{"compound": "YbPuGe2O7", "space_group": "C2", "method": "DFT (r2SCAN)", "states at Fermi level with spin-orbit coupling [per eV per atom]": 0.80}
{"compound": "Ca2PtGeSi2", "space_group": "Fmmm", "method": "DFT (r2SCAN)", "states at Fermi level with spin-orbit coupling [per eV per atom]": 0.33}
{"compound": "V4AuAl3", "space_group": "Immm", "method": "DFT (r2SCAN)", "states at Fermi level with spin-orbit coupling [per eV per atom]": 0.56}
{"compound": "Sr3In2Sn9", "space_group": "Immm", "method": "DFT (r2SCAN)", "states at Fermi level with spin-orbit coupling [per eV per atom]": 0.44}
{"compound": "MnAu2", "space_group": "Pnma", "method": "DFT (r2SCAN)", "states at Fermi level with spin-orbit coupling [per eV per atom]": 0.36}
{"compound": "Ca2PaH8", "space_group": "Immm", "method": "DFT (r2SCAN)", "states at Fermi level with spin-orbit coupling [per eV per atom]": 0.17}
{"compound": "Ba2Pd3ZnSb4", "space_group": "P-4m2", "method": "r2SCAN+rVV10", "states at Fermi level with spin-orbit coupling [per eV per atom]": 0.35}
{"compound": "ZrIr2Si2", "space_group": "P4/nmm", "method": "DFT (r2SCAN)", "states at Fermi level with spin-orbit coupling [per eV per atom]": 0.55, "cohesive energy with spin-orbit coupling [eV/atom]": 6.52}
{"compound": "ZrIrIn", "space_group": "Pnma", "method": "DFT (r2SCAN)", "states at Fermi level with spin-orbit coupling [per eV per atom]": 0.48}
{"compound": "Fe15Ir", "space_group": "Pm-3m", "method": "DFT (r2SCAN)", "states at Fermi level with spin-orbit coupling [per eV per atom]": 0.71, "cohesive energy with spin-orbit coupling [eV/atom]": 4.76}
{"compound": "Gd3YAu4", "space_group": "Pmm2", "method": "DFT (r2SCAN)", "states at Fermi level with spin-orbit coupling [per eV per atom]": 0.64}
{"compound": "BaRh2Sn2", "space_group": "P21/c", "method": "DFT (r2SCAN)", "states at Fermi level with spin-orbit coupling [per eV per atom]": 0.45}
{"compound": "YAu2Ge", "space_group": "Cmcm", "method": "DFT (r2SCAN)", "states at Fermi level with spin-orbit coupling [per eV per atom]": 0.37}
{"compound": "TaRuRhGa", "space_group": "I-4m2", "method": "DFT (r2SCAN)", "states at Fermi level with spin-orbit coupling [per eV per atom]": 0.26}
{"compound": "Ga2SnBi2", "space_group": "P4/mbm", "method": "r2SCAN+rVV10", "states at Fermi level with spin-orbit coupling [per eV per atom]": 0.50}
{"compound": "Cu2PtGa", "space_group": "Pmmn", "method": "DFT (r2SCAN)", "states at Fermi level with spin-orbit coupling [per eV per atom]": 0.30}
{"compound": "Ca2Lu2Sn2O", "space_group": "I4/mmm", "method": "DFT (r2SCAN)", "states at Fermi level with spin-orbit coupling [per eV per atom]": 0.06}
{"compound": "UCuGa", "space_group": "P63/mmc", "method": "DFT (r2SCAN)", "states at Fermi level with spin-orbit coupling [per eV per atom]": 0.85}
{"compound": "Y5SnTe4", "space_group": "I4/m", "method": "r2SCAN+rVV10", "states at Fermi level with spin-orbit coupling [per eV per atom]": 0.44}
{"compound": "Pt2ZrIn", "space_group": "Fm-3m", "method": "DFT (r2SCAN)", "states at Fermi level with spin-orbit coupling [per eV per atom]": 0.54}
{"compound": "Y4CuBi", "space_group": "P21/m", "method": "DFT (r2SCAN)", "states at Fermi level with spin-orbit coupling [per eV per atom]": 0.64}
{"compound": "Sr2MnPt3Ga4", "space_group": "P-4m2", "method": "DFT (r2SCAN)", "states at Fermi level with spin-orbit coupling [per eV per atom]": 0.52}
{"compound": "TaNbGaB", "space_group": "P-3m1", "method": "DFT (r2SCAN)", "states at Fermi level with spin-orbit coupling [per eV per atom]": 0.23}
{"compound": "RhIr2Cu", "space_group": "P4mm", "method": "DFT (r2SCAN)", "states at Fermi level with spin-orbit coupling [per eV per atom]": 0.70, "cohesive energy with spin-orbit coupling [eV/atom]": 5.46}
{"compound": "BaAuGeTe3", "space_group": "P21/m", "method": "r2SCAN+rVV10", "states at Fermi level with spin-orbit coupling [per eV per atom]": 0.55}
{"compound": "ScZr3Sn2", "space_group": "P-4m2", "method": "DFT (r2SCAN)", "states at Fermi level with spin-orbit coupling [per eV per atom]": 0.50}
{"compound": "La2Pt4ZnGa3", "space_group": "P-4m2", "method": "DFT (r2SCAN)", "states at Fermi level with spin-orbit coupling [per eV per atom]": 0.72}
{"compound": "La4BiSb2As", "space_group": "P2/m", "method": "r2SCAN+rVV10", "states at Fermi level with spin-orbit coupling [per eV per atom]": 0.09}
{"compound": "ScHfRuZn", "space_group": "P4mm", "method": "DFT (r2SCAN)", "states at Fermi level with spin-orbit coupling [per eV per atom]": 0.44, "cohesive energy with spin-orbit coupling [eV/atom]": 4.97}
{"compound": "Cu5Au7", "space_group": "C2/m", "method": "DFT (r2SCAN)", "states at Fermi level with spin-orbit coupling [per eV per atom]": 0.27}
{"compound": "Ta14NbV", "space_group": "Cmmm", "method": "DFT (r2SCAN)", "states at Fermi level with spin-orbit coupling [per eV per atom]": 1.19, "cohesive energy with spin-orbit coupling [eV/atom]": 7.25}
{"compound": "Nb6FePt", "space_group": "Pm-3", "method": "DFT (r2SCAN)", "states at Fermi level with spin-orbit coupling [per eV per atom]": 0.72, "cohesive energy with spin-orbit coupling [eV/atom]": 6.22}